B6Fe14Y3Zr (P6/mmm) was studied in PBE, where its lattice constant a equals 4.999 Å and its lattice constant c equals 13.20 Å.